Computed values

r²SCAN+U predicts that Rb2PuHCl6 (space group P-1) has an average Bader volume of Rb of 28.5 Å^3, an average Bader volume of Pu of 21.2 Å^3, an average Bader volume of H of 2.8 Å^3 and an average Bader volume of Cl of 35.5 Å^3.